First-principles data

1. diffusion of the interstitial N along the Σ5 (210)[001] symmetric tilt grain boundary in L12 Al3Sc: RPBE (remark: not checked against measurements) segregation energy referenced to the identical defect in bulk Al3Sc (negative values favor segregation) -0.70 eV